Computed values

| Compound | Space group | Case | Functional | Remark | Result |
|---|---|---|---|---|---|
| monoclinic AuAl | P21/m | aluminum self-interstitial (Al(i)), β = 92° | DFT-r2SCAN | not checked against measurements; a lower path may exist | pressure derivative of the migration enthalpy, ∂H_m/∂p, for hops along b 1.1 Å^3; effective attempt frequency ν* from the Vineyard formula, b direction 1.1 THz; absolute value of the imaginary vibrational frequency of the transition state for the hop along b 1.6 THz |
| a-InGaZnO (In:Ga:Zn = 1:1:4) | - | Zn atom (with a share of the trapped electrons; neighbours O at 1.92 and 1.99 Å; nearest metal In at 2.63 Å; 1.77 Å from the defect) at an O vacancy holding one H (charge -1; as H on metal; the missing O was bonded to 1 In and 3 Zn; nearest metals Zn at 1.6 Å, Zn at 1.8 Å, In at 2.0 Å, Zn at 2.1 Å and Zn at 3.5 Å) | DFT-r2SCAN | a learned potential made the glass; it may ionize in a larger cell; metals trap two of the electrons, and in HSE06 such forms are almost never as stable as charge +1 | defect-induced increase in the s-electron population of the atom's sphere 0.14 |
| single Zn atom on Se-deficient freestanding monolayer 1H-WSe2, two neighbouring Se atoms removed from the top surface | - | at the global energy minimum | r2SCAN+rVV10 | - | z − z_mid, with z_mid the mid-plane of the sheet 1.69 Å; Zn Bader charge 0.21 e; Hirshfeld-partitioned spin magnetization on Zn 0.22 Bohr magnetons; net spin magnetization 2 Bohr magnetons; minimum Zn–W distance 2.60 Å |
| tetragonal P42/nmc Hf0.5Zr0.5O2 with V substituting 6.25% of the cation sites and N substituting 3.12% of the anion sites | - | relaxed lattice parameters and positions (zero stress), one Hf15Zr15V2O62N2 SQS, no configurational averaging | r2SCAN+rVV10 | - | ECN of V 3.9; mean bond length at V sites 1.782 Å; ECN of Hf 6.3; mean bond length at Hf sites 2.122 Å; ECN of Zr 6.6; mean bond length at Zr sites 2.146 Å |
| AlCl3 adsorbate on a bare m-ZrO2(-111) slab | - | coverage 0.75 per nm², reacted: split into AlCl2 (on O and Zr) and Cl (on Zr), 1 Al-Cl bond opened | RPBE-D3//r2SCAN+rVV10 | not checked against measurements; counts from the monomer, though the vapour can be largely dimers; other products may be lower | reactive adsorption energy from the gas (negative if exothermic) -2.82 eV |
| polar o-phase of HfO2 (Pca2_1) with Sn substituting 3.12% of the cations and 3.12% of the O sites left vacant without charge compensation | - | no applied stress, random alloy modelled by one Hf31SnO62 SQS, single-domain, axis convention: 1 the longest axis, 3 parallel to P on the fluorite-referenced branch | DFT-PBEsol | not checked against measurements | piezoelectric tensor element e33 -1.26 C/m²; piezoelectric tensor element e31 -1.61 C/m²; piezoelectric tensor element e32 -1.55 C/m²; piezoelectric tensor element e15 -0.25 C/m²; piezoelectric tensor element e24 0.61 C/m² |
| α-SnO | P4/nmm | Sr on Sn's site | r2SCAN+rVV10 | - | Bader charge on Sr for defect charge state q = 0 1.54 e |
| dissociation step *CC(CF3)O → *CF3CO + *C on the (211) facet of Rh | - | - | harmonic transition-state theory on optB88-vdW//rev-vdW-DF2 | the same calculation in rev-vdW-DF2 missed its lab check on barriers | log10(k_1/s⁻¹), forward step, T = 200 °C 2.2; log10(k_1/s⁻¹), forward step, T = 300 °C 4.1; log10(k_1/s⁻¹), forward step, T = 400 °C 5.5; log10 of the site-normalized backward rate constant in s⁻¹ at unit coverages, 300 °C 3.0 |